Within transition-state theory on HSE06-D3(BJ)//r2SCAN+rVV10, the reaction O-[C5H13O2Si]* + HfCp(NMe2)3 → O-Hf(C5H5)(NMe2)2* + [C5H13O2Si]NMe2 (HfCp(NMe2)3 = (cyclopentadienyl)tris(dimethylamido)hafnium) at a full inhibitor layer of trimethoxy(propyl)silane (bound by Si(nPr)(OMe)3 + H* → SiC5H13O2* + CH4O; 2.8 per nm²), less one molecule per cell, on amorphous SiO2 with 4.1 OH per nm² (1.45 nm² cell, gas at 10 Pa) (remark: not checked against measurements; an unconfirmed saddle; one patch of a glass that a learned potential made; the slab has a lower form; with estimated vibrations) is found to have a common logarithm of the forward reaction rate coefficient (per second, from the adsorbed state) at 250 °C of -17.3.